formula; system; functional; remark; result
6-cation-layer rutile (P42/mnm) SnO2(110) slab in vacuum; 2×1 cell, bare, 2 Ga on Sn sites and 1 O vacancy per 43 Å² cell, dopants in the middle layers; LDA on r2SCAN+rVV10 geometries; not checked against measurements; "solution energy (taking up β-Ga2O3 and giving off rutile SnO2) 0.869 eV per Ga; absolute change in vacuum-level offset upon doping 0.05 eV"
unsupported 6-cation-layer (001) slab cleaved from ferroelectric o-Hf0.5Zr0.5O2 (Pca21); polar c axis, alternate Hf and Zr layers, 1 × 2 in-plane cell, OH⁻/H⁺ passivation (2 of each, OH⁻ on the positive face, H⁺ on the negative face), 2 Ga-for-Hf substitution and 1 O vacancy per 53 Å² cell, dopants in the middle of the film; LDA on r2SCAN+rVV10 geometries; "not checked against measurements; the doped film is only metastable; includes a lasting rearrangement of the host; includes a rearrangement of a face"; dopant solution energy per Ga atom, β-Ga2O3 consumed and monoclinic HfO2 released 0.742 eV per Ga
a free-standing (001) film of 6 cation layers cut from polar orthorhombic (Pca21) ZrO2; polar axis c, 1×2 cell, with 2 × (OH⁻ added on the positive face and H⁺ added on the negative face), doped with 2 Ga for Zr and 1 O vacancy per 53 Å² cell, dopants in the middle layers; r2SCAN+rVV10; "not checked against measurements; the doped film is only metastable; includes a rearrangement of a face"; dopant solution energy per Ga atom, β-Ga2O3 consumed and monoclinic ZrO2 released 0.835 eV per Ga
(0001) slab in vacuum with 7 cation layers cleaved from bulk wurtzite ZnO (space group P6_3mc); 2×2 cell, with 2 × (OH⁻ added on the positive face and H⁺ added on the negative face), doped with 1 Ga for Zn and 1 N for O per 36 Å² cell, dopants in the outermost cation layer at the polarization's negative face; r2SCAN+rVV10; not checked against measurements; solution energy (taking up β-Ga2O3 and NH3 and giving off wurtzite ZnO and H2O) 0.247 eV per Ga